Calculated properties

rVV10 gives F (I4/m, no. 87) (at 2 GPa) (remark: without LO-TO splitting) a highest optical phonon frequency at Γ of 910 cm-1.
rVV10 predicts that ordered GaTe₀.₇₅Se₀.₂₅ (Pm, no. 6) (under +1.5% shear between [100] and [010]) (remark: without LO-TO splitting) has a highest optical phonon frequency at Γ of 267 cm-1.
r2SCAN+rVV10 predicts that TiGeS₂Se₂ (P-3m1, no. 164) (remark: without LO-TO splitting) has a highest optical phonon frequency at Γ of 370 cm-1.
r2SCAN gives VRuCoSi₃ (R3m, no. 160) (remark: without LO-TO splitting) a highest optical phonon frequency at Γ of 380 cm-1.
PET-OMAD-S (machine-learned potential) gives Cs₂PdTe₂ (Immm, no. 71) (remark: without LO-TO splitting) a highest optical phonon frequency at Γ of 198 cm-1.
PBE0-1/3 predicts that Sn₃Si₂Ge (Imm2, no. 44) (under biaxial strain of -1.5% in the (001) plane) (remark: without LO-TO splitting) has a highest optical phonon frequency at Γ of 411 cm-1.
PBEsol gives AgGa₃As₂Se₂ (P-4m2, no. 115) ((110) in-plane biaxial strain of +2.4%, no out-of-plane cell relaxation) (remark: without LO-TO splitting) a highest optical phonon frequency at Γ of 257 cm-1.
PBEsol predicts that Sc₃Ga₂Al₂N₇ (R-3m, no. 166) (at the lattice parameters of Sc₃In₂Al₂N₇) (remark: without LO-TO splitting) has a highest optical phonon frequency at Γ of 657 cm-1.
PBEsol predicts that Hf₃TaO (Pm-3m, no. 221) (remark: without LO-TO splitting) has a highest optical phonon frequency at Γ of 500 cm-1.
HSE06 gives MnFePtGa (F-43m, no. 216) (remark: doubtful; without LO-TO splitting) a highest optical phonon frequency at Γ of 261 cm-1.
HISS gives RhGa₂ (I4/mcm, no. 140) (remark: doubtful; without LO-TO splitting) a highest optical phonon frequency at Γ of 258 cm-1.
HISS gives Ga2Al2As3Sb (C2) (-3% biaxial strain in the (001) plane) (remark: without LO-TO splitting) a highest optical phonon frequency at Γ of 388 cm-1.